compound & space group & theory & bulk modulus [GPa] \\
\hline
CuAuZr4 & Cmmm, no. 65 & DFT-PBEsol & 126 \\
BaCaZnP2 & Cmc21 & DFT-PBEsol & 53 \\
ZnBeTe2 & P3m1, no. 156 & optPBE-vdW & 48 \\
VSrNO2 & P4mm, no. 99 & DFT-HSE06 & 99 \\
TiPdGe & P63/mmc & DFT-PBEsol & 164 \\
AgTa8 & I4/mmm, no. 139 & PET-OMat-S (machine-learned potential) & 174 \\
Y2OH4 & R-3m & HSEsol & 116 \\
InCaSr2N & P4/mmm, no. 123 & MACE-MPA-0 (machine-learned potential) & 40 \\
K2SCl6 & Fm-3m, no. 225 & DFT-PBEsol & 16 \\
ZnPt4Cd3 & I4/mmm, no. 139 & DFT-PBEsol & 176 \\
W2VNb & Fm-3m, no. 225 & DFT (LDA) & 266 \\
Rh2ZrHfAs2 & P-4m2, no. 115 & PET-OMat-S (machine-learned potential) & 140 \\